Calculated properties

formula  space group  system  functional  remark  MFP below which phonons contribute 50% of the lattice thermal conductivity [nm]
rhombohedral IGZO  R3m  Si replacing In (SiIn), ordered model, q = +1, n_def = 1×10²⁰ cm⁻³, T = 300 K, BTE-RTA without phonon-carrier scattering  HSE06 (partly with r²SCAN force constants) + T-matrix and Boltzmann transport  the same calculation in r2SCAN missed its lab check on dopants that give free carriers; the defect's scattering is probably a little low; the real, disordered material conducts heat much less well  180